Calculated properties

SrCaZnIn(110) slab (No. 216), top layer SrCaZnIn, then SrCaZnIn / DFT (r2SCAN) / azimuthally averaged tensile surface stress 0.9 N/m
BaZnSn(10-12) slab (No. 194), top layer ZnSn, then 2 Ba / DFT (r2SCAN) / azimuthally averaged tensile surface stress 0.3 N/m
Ir4ZnB3(010) slab (No. 47), top layer half a layer of Ir2B, then Ir2ZnB2 / DFT (r2SCAN) / azimuthally averaged tensile surface stress 0.0 N/m
SrMg2MnN4 (Pmn21), (110) surface, ending in Sr over N / DFT (r2SCAN) / azimuthally averaged tensile surface stress 1.2 N/m
ScNiC2(001) slab (No. 129), top layer ScC, then C / DFT (r2SCAN) / azimuthally averaged tensile surface stress 3.9 N/m
Co3Si4(20-1) slab (No. 12), top layer Si, then Si and Co / DFT (r2SCAN) / azimuthally averaged tensile surface stress 2.1 N/m
Sr8Al7(110) slab (No. 198), top layer Sr (out of SrAl), then Sr, Al (out of SrAl) and Sr / DFT (r2SCAN) / azimuthally averaged tensile surface stress 0.2 N/m
YMgCu4(110) slab (No. 216), top layer half a layer of Cu, then YMgCu2 / DFT (r2SCAN) / azimuthally averaged tensile surface stress 1.0 N/m
Ge3SeS2(100) slab (No. 11), top layer Ge, then Se and GeS / r²SCAN+rVV10 / azimuthally averaged tensile surface stress 0.5 N/m
CaPtSi(100) slab (No. 62), top layer Ca, then Si / DFT (r2SCAN) / azimuthally averaged tensile surface stress 2.1 N/m
GdAg2Si2(112) slab (No. 139), top layer Si, then GdAg2 / DFT (r2SCAN) / azimuthally averaged tensile surface stress 1.2 N/m
TlTmS2(0001) slab (No. 166), top layer half a layer of Tl, then S / r²SCAN+rVV10 (remark: 4f levels left out) / azimuthally averaged tensile surface stress 0.3 N/m
CuHg2GaSe4(110) slab (No. 121), top layer half a layer of Hg2Se2, then CuGaSe2 / r²SCAN+rVV10 / azimuthally averaged tensile surface stress 0.4 N/m
MnNi2Al3(100) slab (No. 123), top layer half a layer of Al, then MnNi2 / DFT (r2SCAN) / azimuthally averaged tensile surface stress 3.3 N/m
ZrS (P4/nmm), (111) surface, ending in S over Zr / DFT (r2SCAN) / azimuthally averaged tensile surface stress 1.5 N/m
Sc4C(10-12) slab (No. 164), top layer half a layer of C, then Sc / DFT (r2SCAN) / azimuthally averaged tensile surface stress 0.4 N/m
NbNiP2(100) slab (No. 62), top layer P, then P and NbNi / DFT (r2SCAN) / azimuthally averaged tensile surface stress 2.3 N/m
ordered Hg0.5Cd0.5O(31-1) slab (No. 12), top layer O, then HgCd / DFT (r2SCAN) / azimuthally averaged tensile surface stress 0.2 N/m
Zr5GaSn3(0001) slab (No. 193), top layer half a layer of Zr2Ga, then Zr3Sn3 / DFT (r2SCAN) / azimuthally averaged tensile surface stress 1.5 N/m
B20 PtGa(100) slab, top layer PtGa, then PtGa / DFT (r2SCAN) / azimuthally averaged tensile surface stress 1.8 N/m
Ba3P6O6N8(0001) slab (No. 147), top layer half a layer of Ba, then Ba and 3 O / DFT (r2SCAN) / azimuthally averaged tensile surface stress 0.7 N/m
TlIn3S5(001) slab (No. 12), top layer half a layer of In, then S / DFT (r2SCAN) / azimuthally averaged tensile surface stress -0.6 N/m
CaY2Te2Se2 (P2/m), (001) surface, ending in half a plane of Ca over Te / r²SCAN+rVV10 / azimuthally averaged tensile surface stress -0.3 N/m
AgIn2AsTe2(100) slab (No. 119), top layer AgIn2AsTe2, then AgIn2AsTe2 / r²SCAN+rVV10 / azimuthally averaged tensile surface stress 0.6 N/m
BaCrN3(10-1) slab (No. 11), top layer N, then Ba / DFT (r2SCAN) / azimuthally averaged tensile surface stress 0.7 N/m
Ba2AgMoO6(20-1) slab (No. 12), top layer half a layer of Ag, then BaO2 / DFT (r2SCAN) / azimuthally averaged tensile surface stress -0.1 N/m
NaAlGe(001) slab (No. 129), top layer Na, then Ge / DFT (r2SCAN) / azimuthally averaged tensile surface stress 0.5 N/m
LaRhAl6(001) slab (No. 123), top layer half a layer of La, then Al / DFT (r2SCAN) / azimuthally averaged tensile surface stress 2.3 N/m
Cu2BeSiTe4(101) slab (No. 121), top layer half a layer of Be, then Te / r²SCAN+rVV10 / azimuthally averaged tensile surface stress 0.1 N/m
β-SiB3(110) slab, top layer half a layer of B, then Si and 2 B / DFT (r2SCAN) / azimuthally averaged tensile surface stress 1.0 N/m
MnNbS5(201) slab (No. 11), top layer half a layer of S, then 2 S, half a layer of S and S / r²SCAN+rVV10 / azimuthally averaged tensile surface stress 0.3 N/m
PbSnS3(100) slab (No. 62), top layer Pb, then S / r²SCAN+rVV10 / azimuthally averaged tensile surface stress 0.4 N/m